GGA-PBEsol run on BaRh₂In (R3̄m), (112̄0) slab, 4.6 Å thin film finished: electronic DOS in a window of about ±0.2 eV centered on the Fermi energy = 1.026 states/eV per atom
HISS run on VPd₅ (Cmmm), (010) slab, 17.1 Å thin film finished: electronic DOS in a window of about ±0.2 eV centered on the Fermi energy = 0.395 states/eV per atom, near-EF spin polarization = 37.24 %, largest atomic spin magnetic moment = 2.051 Bohr magnetons
LDA run on HfZrAg (P4/mmm), (110) surface, 9.0 Å film finished: electronic DOS in a window of about ±0.2 eV centered on the Fermi energy = 1.274 states/eV per atom
HSEsol run on BaMn₂Ge₂ (I4/mmm), (100) slab, 4.0 Å thin film finished: electronic DOS in a window of about ±0.2 eV centered on the Fermi energy = 0.299 states/eV per atom, near-EF spin polarization = 82.87 %, largest atomic spin magnetic moment = 4.042 Bohr magnetons
GGA-PBEsol run on Ti₃Cr₂N₅ (Immm), (001) slab, 14.6 Å thin film finished: electronic DOS in a window of about ±0.2 eV centered on the Fermi energy = 0.405 states/eV per atom, near-EF spin polarization = -14.77 %, largest atomic spin magnetic moment = 1.851 Bohr magnetons
GGA-PBEsol run on Zr₃Te, (110) surface slab, approximately 10 Å thick, with S on the outermost Te sites finished: electronic DOS in a window of about ±0.2 eV centered on the Fermi energy = 1.319 states/eV per atom
GGA-PBEsol run on Ti2Ag5 (I4/mmm), (110) surface, 8.2 Å film finished: electronic DOS in a window of about ±0.2 eV centered on the Fermi energy = 0.757 states/eV per atom
GGA-PBEsol run on La₃Ir (Pnma), (100) slab, 11.0 Å thin film finished: electronic DOS in a window of about ±0.2 eV centered on the Fermi energy = 1.323 states/eV per atom
GGA-PBEsol run on PdAl₄Si (I4₁/amd), (110) slab, 4.2 Å thin film finished: electronic DOS in a window of about ±0.2 eV centered on the Fermi energy = 0.421 states/eV per atom
r2SCAN+rVV10 run on CoPt4Ni4 (I4/mmm), (100) surface, 15.8 Å film finished: electronic DOS in a window of about ±0.2 eV centered on the Fermi energy = 0.933 states/eV per atom, near-EF spin polarization = -61.67 %, largest atomic spin magnetic moment = 2.228 Bohr magnetons
HSEsol run on Zr4BTe4 (C2/m) finished: electronic DOS in a window of about ±0.2 eV centered on the Fermi energy = 0.246 states/eV per atom
GGA-PBEsol run on Ir₂NiCu₂Al₅ (Amm2), (010) slab, 8.3 Å thin film finished: electronic DOS in a window of about ±0.2 eV centered on the Fermi energy = 0.340 states/eV per atom
GAM run on AgSn (I4/m), (100) surface, 5.3 Å film (remark: doubtful) finished: electronic DOS in a window of about ±0.2 eV centered on the Fermi energy = 0.478 states/eV per atom
mBEEF run on Ca₄PtAu (P4/mmm), (101) slab, 12.1 Å thin film finished: electronic DOS in a window of about ±0.2 eV centered on the Fermi energy = 0.342 states/eV per atom
GGA-PBEsol run on YHfPt₄Ga₂ (P6̄m2), (112̄0) slab, 8.6 Å thin film finished: electronic DOS in a window of about ±0.2 eV centered on the Fermi energy = 0.588 states/eV per atom
HSEsol run on Sr₂Pd₂In₃ (C2/m), (001) slab, 20.9 Å thin film finished: electronic DOS in a window of about ±0.2 eV centered on the Fermi energy = 0.411 states/eV per atom
SCAN+rVV10 run on Ag₂CuAl₂ (Imm2) finished: electronic DOS in a window of about ±0.2 eV centered on the Fermi energy = 0.289 states/eV per atom
r2SCAN+SOC run on TaSnSe2 (P-6m2) finished: electronic DOS in a window of about ±0.2 eV centered on the Fermi energy = 0.377 states/eV per atom, average Fermi velocity = 5.060 10⁵ m/s
GGA-PBEsol run on SrCu (R3̄m), (112̄0) slab, 8.5 Å thin film (remark: doubtful) finished: electronic DOS in a window of about ±0.2 eV centered on the Fermi energy = 0.526 states/eV per atom
GGA-PBEsol run on PuRu₂Si₂ (I4/mmm) finished: electronic DOS in a window of about ±0.2 eV centered on the Fermi energy = 2.185 states/eV per atom, near-EF spin polarization = 75.23 %, largest atomic spin magnetic moment = 4.835 Bohr magnetons
mBEEF run on LaGa₂Si₂ (P3̄m1), (101̄1) slab, 13.0 Å thin film finished: electronic DOS in a window of about ±0.2 eV centered on the Fermi energy = 0.321 states/eV per atom
r²SCAN run on WReS₄ (Pmmn), freestanding sheet, number of layers: 2 finished: electronic DOS in a window of about ±0.2 eV centered on the Fermi energy = 0.451 states/eV per atom
HSE run on Pd₂B (Pnnm), (010) slab, 12.7 Å thin film finished: electronic DOS in a window of about ±0.2 eV centered on the Fermi energy = 0.234 states/eV per atom
r2SCAN+D3(BJ)+SOC run on CaRhBi₂ (P4/nmm) finished: electronic DOS in a window of about ±0.2 eV centered on the Fermi energy = 0.718 states/eV per atom